First-principles data

crystal, symmetry, system, functional, remark, result
elemental rhodium, "Fm-3m, No. 225", "vacancy-mediated ruthenium diffusion, on the Rh sublattice, in a pair with one Rh vacancy", PBEsol on r²SCAN geometries, the same calculation in r2SCAN missed its lab check on differences between solutes, activation energy of diffusion with equilibrium vacancies 4.55 eV; activation energy of diffusion at a fixed vacancy concentration 2.38 eV
titanium(III) nitride, "Fm-3m, No. 225", "vacancy-mediated ruthenium diffusion, substitutional on the N site, paired with a N vacancy, chemical potentials limited by the elemental phases or spontaneous vacancy formation, competing compounds neglected", PBEsol on r²SCAN geometries, the same calculation in r2SCAN missed its lab check; diffusion in real samples may be far faster, activation energy of diffusion with equilibrium vacancies (Ti-rich) 2.67 eV; activation energy of diffusion with equilibrium vacancies (N-rich) 5.21 eV
ruthenium monoaluminide, "Pm-3m, No. 221", "vacancy-mediated iron diffusion, substitutional on the Ru site, paired with a Ru vacancy, chemical potentials limited by the elemental phases or spontaneous vacancy formation, competing compounds neglected", r2SCAN, this method missed its lab check; an upper bound; diffusion in real samples may be far faster, activation energy of diffusion with equilibrium vacancies (Ru-rich) 3.99 eV; activation energy of diffusion with equilibrium vacancies (Al-rich) 2.57 eV
MoSi2, I4/mmm, "Si migration by the vacancy mechanism, self-diffusion, rich limits set by the pure elements or spontaneous vacancies, ignoring other compounds", RPBE on r²SCAN geometries, the same calculation in r2SCAN missed its lab check; may not be converged with the cell's size; diffusion in real samples may be far faster, activation energy of diffusion with equilibrium vacancies (Mo-rich) 1.98 eV; activation energy of diffusion with equilibrium vacancies (Si-rich) 2.67 eV